DFT results

tetragonal (P42/nmc) Hf0.5Zr0.5O2 doped with 6.25 at.% Si (cation basis) (clamped to the polar phase's (111) plane at +2% biaxial strain, in its own lowest orientation, one quasi-random Hf15Zr15Si2O64 cell) was studied in HSE06 on r2SCAN+rVV10 geometries (remark: the same calculation in r2SCAN+rVV10 missed its lab check; the tetragonal cell is distorted, and is tetragonal only on average), where its energy relative to the monoclinic film equals -42.9 meV per formula unit.
Within r2SCAN ΔSCF, an O atom (of a hydroxyl; neighbours Ga at 1.86 Å (which has 4 O), Zn at 2.02 Å (5 O); H at 0.969 Å; 0.97 Å from the defect) at interstitial H (charge +1; as a hydroxyl; nearest metals Ga at 2.3 Å, Zn at 2.5 Å, Ga at 2.5 Å, Ga at 2.5 Å and Zn at 2.8 Å) in In-Ga-Zn oxide (amorphous, 1:4:1 metal atomic ratio) (remark: a learned potential made the glass; without the cell's charged background, about 0.2 eV higher per unit of positive charge) is found to have a core-level O 1s binding-energy shift (relative to its element's mean in the defect-free film) of 1.41 eV.
Within r2SCAN + transition-state theory with a kT/h prefactor, an As dangling bond with one As, one Ga and one In back-bond near the Al2O3/As-terminated In0.5Ga0.5As(001) interface (1.4 Å into the In0.5Ga0.5As from interface 2, the lower As-terminated (001) face of In0.5Ga0.5As against Al2O3, total charge 0, reaction: As• + NH3 → As-NH2 + H) (remark: one path at one site in one model; the bonds that change differ from those named; the released atom ends up bonded, not free; the products have a lower arrangement; not checked against measurements) is found to have a log10 of the zero-point-corrected reverse rate per second (at 125 °C) of 7.3 and a log10 of the zero-point-corrected reverse rate per second (at 400 °C) of 9.8.
Interstitial fluorine diffusion in cubic AlRh (space group Pm-3m, No. 221) was studied in RPBE on rescaled r2SCAN geometries (remark: not checked against measurements), where its migration barrier for diffusion in three dimensions (without zero-point energy) equals 0.48 eV and its migration barrier for diffusion in three dimensions (with zero-point energy from r2SCAN) equals 0.48 eV.
A Ru_i center in cubic ZrN (space group Fm-3m, No. 225) was studied in PBEsol on r2SCAN geometries (remark: not checked against measurements), where its solution energy (against bulk Ru) equals 8.74 eV.
A Ga atom (neighbours O at 1.84, 1.86 and 1.92 Å; nearest metal In at 3.00 Å; 1.65 Å from the defect) with the most spin in its sphere at an O vacancy (charge +1; the missing O was bonded to 1 In, 1 Ga and 1 Zn; nearest metals Ga at 1.6 Å, In at 2.3 Å, Zn at 2.6 Å, Ga at 3.4 Å and Zn at 3.5 Å) in In-Ga-Zn oxide (amorphous, 2:1:1 metal atomic ratio) was studied in r2SCAN meta-GGA (remark: not checked against measurements; a learned potential made the glass; this method's Ga and In couplings were 30 to 70% too small in two measured radicals; the isotropic part lacks core polarization; this form is never the stable one in HSE06), where its isotropic ⁶⁹Ga hyperfine coupling equals 1836 MHz, its principal ⁶⁹Ga hyperfine value (smallest in size) equals 1763 MHz, its principal ⁶⁹Ga hyperfine value (middle in size) equals 1765 MHz and its principal ⁶⁹Ga hyperfine value (largest in size) equals 1979 MHz.
Bis(ethylcyclopentadienyl)ruthenium adsorbed on β-Si3N4(0001) with 6.0 OH and 6.0 NH per nm² (1.50 nm² cell) was studied in HSE06-D3(BJ)//r2SCAN+rVV10 (remark: not checked against measurements; the slab has a lower form), where its molecular adsorption energy (negative if bound) equals -0.95 eV.
a 4-atom Co cluster on bare MgO(100) (unreacted with the surface) was studied in GGA-PBEsol (remark: the same calculation in r2SCAN+rVV10 missed its lab check; the flat form isn't level), where its energy of the heaped or upright form less the flat-lying form equals -0.55 eV.
Within ωB97X-D3(BJ), gaseous RuH(OSi(NH2)3)(C6H6) is found to have a dipole moment of 3.89 D.
Within r2SCAN on r2SCAN+rVV10 geometries, a Cl atom (in Cl3Ti; bonded to Ti, and to Ru of the surface; one of 2 alike) of the adsorbed product of the step TiCl4 → TiCl3* + Cl* on Ru(0001), with a quarter layer of O in hcp hollows (2×2) (coverage 0.99 per nm²) (remark: the product may have lower forms) is found to have a Bader charge of Cl (ground state) of -0.55 e, a Bader charge of Cl (with the core hole, counting its charge) of -0.01 e and an adsorbate's gain of Bader electrons with the core hole (which overstates the charge transfer) of 0.60.
*SiF2I → *SiF2 + *I on the Co/Si-terminated CoSi(100) facet was studied in r2SCAN+rVV10//rev-vdW-DF2 (remark: the same calculation in rev-vdW-DF2 missed its lab check; the slab's lower magnetic state isn't used), where its activation barrier from the adsorbed reactant equals 0.22 eV.
the gas-phase dissociative ionization e⁻ + Hf(EtCp)(NMe2)3 → Hf(NMe2)3 + EtCp⁺ + 2 e⁻ was studied in B2GP-PLYP-D3(BJ)//ωB97X-D3(BJ) (remark: not checked against measurements; a ground state's spin is unsure), where its thermochemical threshold energy at 0 K equals 12.32 eV.
Within r2SCAN meta-GGA, Pca2₁ ZrO2 with 6.25% Ge on the cation sites ((111) film at -2% biaxial strain, one quasi-random Zr30Ge2O64 cell) (remark: not checked against measurements) is found to have a mean static permittivity (at fixed strain) of 30.3, a static permittivity normal to the film (at fixed strain) of 33.6, a mean optical permittivity of 4.96, a static permittivity along the long axis a (at fixed strain) of 20.2, a static permittivity along b (at fixed strain) of 29.6 and a static permittivity along the polar axis c (at fixed strain) of 41.0.
Within DD-PBE0, interstitial hydrogen in amorphous indium gallium oxide (In:Ga = 1:1) (180-atom sample no. 3, Fermi level at the conduction band minimum, against ½H2) (remark: a learned potential made the glass; not checked against measurements; includes a lasting rearrangement of the glass) is found to have a formation energy at the most stable site (charge -1, as a hydroxyl beside two trapped electrons) of -0.10 eV.
The band of the antisymmetric Al-O stretch of OH bonded to three Al (mixed with the skeletal bend at OH bonded to three Al; bend of OH bonded to Al; 7 modes per cell) on α-Al2O3(0001) (hydroxylated, terminal OH: 5.1 nm⁻², bridging OH: 5.1 nm⁻²) (1.4 nm² cell) was studied in r2SCAN+rVV10, where its mean length of the stretching bonds equals 1.850 Å, its Cartesian force constant between the bond's two atoms (along the bond) equals 8.3 eV/Å² and its share of the named motion in the band equals 42 %.
Within PBEsol (partly with r2SCAN force constants) + T-matrix and Boltzmann transport, a S_C center in cubic diamond (C) (charge +1, 1 unpaired electron, no free-carrier scattering) (remark: the same calculation in r2SCAN missed its lab check on dopants that give free carriers; leaves out scattering by the defect's spin or reorientation; rough, as it's largely extrapolated to long waves; from a small supercell, whose images affect the defect strongly; the force constants are rough) is found to have a lattice thermal conductivity at 300 K (1e21 defects/cm³) of 171 W/(m K).